Simulation summary

amorphous InGaZnO₄ quenched at 270 K/ps, O atom (bonded to 1 Ga and 2 Zn; 2.79 Å from the defect) at an O vacancy holding one H (charge +1; as H on metal; the missing O was bonded to 1 In, 1 Ga and 2 Zn; nearest metals Ga at 1.9 Å, In at 2.2 Å, Zn at 2.3 Å, Zn at 2.5 Å and Zn at 3.6 Å) | r²SCAN (remark: not checked against measurements; a learned potential made the glass; includes a lasting rearrangement of the glass; without the cell's charged background, about 0.2 eV higher per unit of positive charge; with the core hole its sign may differ) | initial-state O 1s binding-energy shift (relative to its element's mean in the defect-free film): -0.33 eV | initial-state O 1s binding-energy shift (relative to the same atom without the defect): 0.20 eV